Simulation summary

Compound, Case, Method, Remark, Result
the gas-phase reaction [CH3][N]1[SiH]2[N]([CH3])[C]12[CH3] → [CH3][N]1[SiH]2[N][C]12[CH3] + CH3, -, ωB97M-V//PBE0-D3(BJ), -, reaction enthalpy Δ_rH at T = 298 K 285.1 kJ/mol
gas-phase reaction Al(CH3CH(CH3)O)(N(CH3)2)2 → Al(N(CH3)2)2(CH3CHO) + CH3, -, PBE0-D3(BJ), not checked against measurements, reaction enthalpy Δ_rH at T = 298 K 342.4 kJ/mol; entropy of reaction at 298 K and 1 bar 179 J/(mol K)
gas-phase reaction Hf(nPr)(NMe2)3 → HfH(NMe2)3 + propene, -, CCSD(T)//PBE0-D3(BJ), not checked against measurements, reaction enthalpy ΔH_r at T = 298 K 105.8 kJ/mol
the gas-phase reaction Al(CH3CH(CH3)O)(CH3)2 + SiF(OSiH3)3 → Al(CH3)2F + Si(OSiH3)3(OCH(CH3)2), second reactant: a molecular model of a fluoride; surface modeled: silica, ωB97M-V//ωB97X-D3(BJ), "not checked against measurements; the pair has a much lower bound form, so the molecule may stay on the site instead", enthalpy change of the reaction at 298 K -22.4 kJ/mol; molar Gibbs energy change on reaction at 100 °C and a pressure of 1 bar -19.0 kJ/mol; molar Gibbs energy change on reaction at 200 °C and a pressure of 1 bar -17.9 kJ/mol; molar Gibbs energy change on reaction at 300 °C and a pressure of 1 bar -16.8 kJ/mol; molar Gibbs energy change on reaction at 400 °C and a pressure of 1 bar -15.7 kJ/mol
gas-phase reaction W((CH3)3CN)2(N(CH3)2)2 → W((CH3)3CN)(N(CH3)2)2 + (CH3)3CN, -, rev-vdW-DF2//PBE0-D3(BJ), "not checked against measurements; a species has a lower, rearranged form", reaction enthalpy Δ_rH at T = 298 K 525.5 kJ/mol
the gas-phase reaction MoHCl3(thf)2 → MoCl2(thf)2 + HCl, thf: tetrahydrofuran, ωB97M(2)//PBE0-D3(BJ), not checked against measurements, reaction enthalpy ΔH_r at T = 298 K 103.3 kJ/mol
gas-phase reaction WO2F → WO2 + F, -, ωB97M(2)//PBE0-D3(BJ), -, reaction enthalpy Δ_rH at T = 298 K 594.9 kJ/mol
gas-phase reaction Hf(CH3)2Cp2 + SiH(OSiH3)3 → HfH(CH3)Cp2 + Si(CH3)(OSiH3)3, second reactant: a molecular model of a hydride; surface modeled: silica, PW6B95-D3(BJ)//ωB97X-D3(BJ), not checked against measurements, enthalpy change of the reaction at 298 K -28.5 kJ/mol
the gas-phase reaction SiH3N(C(CH3)(NCH(CH3)2))(CH(CH3)2) → CH3CH(CH3)NC(CH3)NC(CH3)CH3 + SiH4, -, ωB97M(2)//PBE0-D3(BJ), not checked against measurements, reaction enthalpy Δ_rH at T = 298 K 131.1 kJ/mol
gas-phase reaction MoOCl4 + SiF(OH)(OSiH3)2 → MoO(OSiF(OSiH3)2)Cl3 + HCl, second reactant: a molecular model of a silanol beside a fluoride; surface modeled: silica, ωB97M-V//ωB97X-D3(BJ), not checked against measurements, enthalpy change of the reaction at 298 K -27.0 kJ/mol; molar Gibbs energy change on reaction at 100 °C and a pressure of 1 bar -3.9 kJ/mol; molar Gibbs energy change on reaction at 200 °C and a pressure of 1 bar 2.2 kJ/mol; molar Gibbs energy change on reaction at 300 °C and a pressure of 1 bar 8.3 kJ/mol; molar Gibbs energy change on reaction at 400 °C and a pressure of 1 bar 14.3 kJ/mol
gas-phase reaction CoCp(CO)2 + H2O → Co(OH)(CO)2 + CpH, -, r2SCAN-D4//PBE0-D3(BJ), not checked against measurements; a ground state's spin is unsure, reaction enthalpy ΔH_r at T = 298 K 183.0 kJ/mol
the gas-phase reaction Ti(nPr)Cl3 → TiHCl3 + propene, -, ωB97M-V//PBE0-D3(BJ), not checked against measurements, "reaction enthalpy ΔH_r at T = 298 K 134.4 kJ/mol; free energy change ΔG for the reaction at 298 K, 1 bar 86 kJ/mol; free energy change ΔG for the reaction at 500 K, 1 bar 50 kJ/mol; free energy change ΔG for the reaction at 700 K, 1 bar 15 kJ/mol"
gas-phase reaction RuH2(PF3)4 → RuH2(PF3)3 + PF3, -, optB88-vdW//PBE0-D3(BJ), the same calculation in ωB97M-V missed its lab check, reaction enthalpy Δ_rH at T = 298 K 166.6 kJ/mol
Ni(CH₂CHCH₂)₂ + CH₃OH → Ni(CH₂CHCH₂)(CH₃O) + CH₃CHCH₂ (gas-phase protonolysis), -, PW6B95-D3(BJ)//ωB97X-D3(BJ), the same calculation in ωB97M-V missed its lab check on transition metals' reaction enthalpies, enthalpy change of the reaction at 298 K 64.3 kJ/mol
the gas-phase reaction Si(CH3)2(N(CH3)2)2 + Si(O)(OSiH3)3 → Si(CH2)(CH3)(N(CH3)2)2 + Si(OH)(OSiH3)3, "second reactant: a molecular model of a non-bridging oxygen, which is an Si-O radical; surface modeled: silica", r2SCAN-D4//ωB97X-D3(BJ), not checked against measurements, enthalpy change of the reaction at 298 K -89.0 kJ/mol
gas-phase reaction SiCl3(NHEt) → SiCl3(NH2) + C2H4, -, PBE0-D3(BJ), not checked against measurements, reaction enthalpy ΔH_r at T = 298 K 85.9 kJ/mol; entropy of reaction at 298 K and 1 bar 158 J/(mol K)
ligand redistribution MoOCl₄(g) + BH₃(g) → MoH(O)Cl₃(g) + BH₂Cl(g), -, CCSD(T)//ωB97X-D3(BJ), not checked against measurements, enthalpy change of the reaction at 298 K -49.3 kJ/mol
gas-phase reaction AlH3 + H2O → AlH2(OH) + H2, -, r2SCAN-D4//PBE0-D3(BJ), not checked against measurements, reaction enthalpy ΔH_r at T = 298 K -135.5 kJ/mol
gas-phase reaction YCl3 + NH3 → YCl2(NH2) + HCl, -, PBE0-D3(BJ), not checked against measurements, reaction enthalpy ΔH_r at T = 298 K 109.9 kJ/mol; entropy of reaction at 298 K and 1 bar 7 J/(mol K)
gas-phase reaction GeCl3(NiPr2) → GeCl3(NHiPr) + propene, -, ωB97M-V//PBE0-D3(BJ), not checked against measurements, "reaction enthalpy ΔH_r at T = 298 K 65.3 kJ/mol; free energy change ΔG for the reaction at 298 K, 1 bar 7 kJ/mol; free energy change ΔG for the reaction at 500 K, 1 bar -33 kJ/mol; free energy change ΔG for the reaction at 700 K, 1 bar -72 kJ/mol"
gas-phase abstraction Cu(acac)2 + H → Cu(CH3C(O)CHC(CH2)O)(acac) + H2, acac: acetylacetonate, r2SCAN-D4//ωB97X-D3(BJ), the same calculation in ωB97M-V missed its lab check on transition metals' reaction enthalpies, enthalpy change of the reaction at 298 K -56.4 kJ/mol
the gas-phase silylation Ni(tmeda)Cl2 + Si2H6 → Ni(tmeda)(SiH3)Cl + SiH3Cl, tmeda: tetramethylethylenediamine, PW6B95-D3(BJ)//ωB97X-D3(BJ), not checked against measurements, enthalpy change of the reaction at 298 K 44.2 kJ/mol
gas-phase reaction GaBr3 + HF → GaFBr2 + HBr, -, ωB97M(2)//PBE0-D3(BJ), -, reaction enthalpy ΔH_r at T = 298 K 41.6 kJ/mol
gas-phase reaction Al(CH3O)Cl2 → Al(HCHO)Cl2 + H, -, optB88-vdW//PBE0-D3(BJ), not checked against measurements, reaction enthalpy Δ_rH at T = 298 K 390.9 kJ/mol
gas-phase silylation WH2Cp2 + SiH4 → WH(SiH3)Cp2 + H2, -, r2SCAN-D4//ωB97X-D3(BJ), not checked against measurements, enthalpy change of the reaction at 298 K -18.3 kJ/mol
gas-phase reaction Ca(dmap)2 + H2O → Ca(OH)(dmap) + Hdmap, dmap: 1-dimethylamino-2-propoxo, ωB97M(2)//PBE0-D3(BJ), not checked against measurements, reaction enthalpy ΔH_r at T = 298 K 50.8 kJ/mol
gas-phase reaction Al(N(CH3)2)(CH3)2 → Al(CH3N)(CH3)2 + CH3, -, PBE0-D3(BJ), not checked against measurements, reaction enthalpy Δ_rH at T = 298 K 354.1 kJ/mol; entropy of reaction at 298 K and 1 bar 187 J/(mol K)
gas-phase ligand exchange Al(CH3CH(CH3)O)(CH3)2 + AlCl3 → Al(CH3CH(CH3)O)(CH3)Cl + Al(CH3)Cl2, -, PW6B95-D3(BJ)//ωB97X-D3(BJ), not checked against measurements, enthalpy change of the reaction at 298 K -31.0 kJ/mol
ZrCl₄ + HI → ZrCl₃I + HCl (gas-phase protonolysis), -, ωB97M-V//ωB97X-D3(BJ), this method missed its lab check on transition metals' reaction enthalpies, enthalpy change of the reaction at 298 K 16.7 kJ/mol; molar Gibbs energy change on reaction at 100 °C and a pressure of 1 bar 14.3 kJ/mol; molar Gibbs energy change on reaction at 200 °C and a pressure of 1 bar 13.9 kJ/mol; molar Gibbs energy change on reaction at 300 °C and a pressure of 1 bar 13.5 kJ/mol; molar Gibbs energy change on reaction at 400 °C and a pressure of 1 bar 13.3 kJ/mol
the gas-phase reaction cyclo[C(CH2)CHCHCHCH] → cyclo[C(CH2)CHCCHCH] + H, -, r2SCAN+rVV10//PBE0-D3(BJ), not checked against measurements, reaction enthalpy Δ_rH at T = 298 K 463.8 kJ/mol
insertion reaction AlF₃ + SiH₂ → Al(SiH₂F)F₂ in the gas phase, -, r2SCAN-D4//ωB97X-D3(BJ), -, enthalpy change of the reaction at 298 K -195.6 kJ/mol
gas-phase reaction TiCp(NMe2)3 + H2 → TiCpH(NMe2)2 + HNMe2, -, ωB97M-V//PBE0-D3(BJ), not checked against measurements, "reaction enthalpy ΔH_r at T = 298 K 59.1 kJ/mol; free energy change ΔG for the reaction at 298 K, 1 bar 43 kJ/mol; free energy change ΔG for the reaction at 500 K, 1 bar 31 kJ/mol; free energy change ΔG for the reaction at 700 K, 1 bar 21 kJ/mol"